First-principles data

crystal & space group & theory & electrons per atom (filled shells, Sn 5s) & band centre from the valence band top (filled shells, Sn 5s) [eV] & electrons per atom (filled shells, Sn 5p) & electrons per atom (filled shells, Br 4p) & band centre from the valence band top (filled shells, Br 4p) [eV] \\
\hline
Br$_{8}$Ca$_{3}$Sn & R$\bar{3}$m, #166 & r2SCAN+rVV10 & 2.0 & -4.87 & 1.5 & 5.6 & -2.32 \\